Simulation summary

Crystal; Symmetry; System; Method; Density of states within about 0.4 eV of the Fermi level [states/eV per atom]
intermetallic LaTa6Sn6; P6/mmm, no. 191; neutral Sn monovacancy (V_Sn) (site 1 of 3), 26-atom host supercell; rev-vdW-DF2; 0.568
Zr2TiMo3N6 (zirconium titanium molybdenum nitride); P312, no. 149; -; LDA; 0.354